Task: estimate the DFT (PBEsol) result for inverse Heusler Mn₂FeAl in F4̄3m, #216 (remark: doubtful).
Answer: magnetic moment per atom 0.26 μB per atom

Task: estimate the hybrid DFT (HSE06) result for Sr₂ZnGa₃ in Pmm2, #25.
Answer: theoretical bandgap energy 0.00 eV

Q: What does DFT (r2SCAN) give for ZrMn₄Cu in F4̄3m, #216?
A: The average DOS within approximately ±0.4 eV of the Fermi level is 1.161 states/eV per atom and the highest zone-center phonon frequency of the computed cell is 288.6 cm^-1.

Q: What does BEEF-vdW give for MgBiO₃ in R3̄, #148?
A: The average volume per atom is 14.1 A^3/atom.

Task: estimate the DFT (PBEsol) result for ZnInGa in P4/nmm.
Answer: lowest optical phonon frequency at Γ (imaginary shown as negative) 44.25 cm^-1

Task: estimate the DFT (PBEsol) result for Si₃C₂Ge in I4̄m2, #119 ((100) biaxial strain, ε = +3%) (remark: doubtful).
Answer: strain energy 12.98 meV atom⁻¹

Q: What does hybrid DFT (HSE06) give for germanium diphosphide in Pa3̄, #205 (at a pressure of 16 GPa)?
A: The average DOS within approximately ±0.4 eV of the Fermi level is 0.131 states/eV per atom.

Q: What does DFT (PBEsol) give for zirconium germanate in Cmmm, #65 ((001) biaxial strain, ε_∥ = +1.5%, ε_⊥ = 0)?
A: The theoretical lowest direct band-gap energy E_dir is 1.249 eV.

Q: What does HISS give for Cd₂AsCl in I4̄2d, #122?
A: The second-order elastic constant C33 is 57.39 GPa, the second-order elastic constant C44 is 14.86 GPa and the ν_H is 0.375.

Task: estimate the BEEF-vdW result for CdAu₂F₈ in C2/m, #12 (remark: doubtful).
Answer: CBM effective mass 1.52 m0

Q: What does DFT (PBEsol) give for niobium pentoxide in Fdd2, #43?
A: The formation energy is -2.45 eV atom⁻¹.
As measured, Nb2O5 (phase not stated) has a formation enthalpy of -1901 kJ/mol (298 K).

Task: estimate the rVV10 result for TiW₃S₆Te₂ in P3m1, #156.
Answer: formation energy -0.71 eV atom⁻¹

Task: estimate the PBEsol+DMFT result for Ti₃C in R3̄c, #167.
Answer: theoretical bandgap energy 0.00 eV

Task: estimate the hybrid DFT (HSE06) result for Cd₂MgSSe₂ in P3m1, #156.
Answer: average volume per atom 26.9 A^3/atom

Q: What does hybrid DFT (HSE06) give for La₂Au₄ZnGaIn₂ in C222, #21?
A: The formation energy is -0.64 eV atom⁻¹.

Task: estimate the hybrid DFT (HSE06) result for Ni2PdO4 in Cmmm (remark: not the ground state).
Answer: incompressibility 145 GPa

Task: estimate the hybrid DFT (HSE06) result for TaRh2Al3 in P4/mmm.
Answer: average volume per atom 14.2 A^3/atom

Task: estimate the HSE06+D3(BJ) result for tantalum oxytriiodide in C2/m, #12.
Answer: average volume per atom 29.5 A^3/atom

Task: estimate the DFT-LDA result for KAuC₂ in P4/mmm, #123.
Answer: theoretical bandgap energy 1.55 eV

Task: estimate the DFT (PBEsol) result for Na2InI3 in Immm (remark: doubtful).
Answer: CBM effective mass 0.37 m0

Task: estimate the DFT (PBEsol) result for ScMoSnN in P6₃mc, #186.
Answer: ρ(300 K) 27.4 μΩ-cm

Q: What does HSE06+D3(BJ) give for Sn₃STe₅ in R3, #146 (remark: doubtful: it relaxed to a cell whose proportions differ from the given one's by over 8%)?
A: The theoretical bandgap energy is 0.00 eV.

Q: What does SCAN give for RbAlPH in P63mc?
A: The average volume per atom is 21.5 A^3/atom.

Q: What does hybrid DFT (HSE06) give for lithium tetraiodoaluminate in I4̄, #82 ((100) biaxial strain, ε = -1.5%)?
A: The theoretical bandgap energy is 4.80 eV.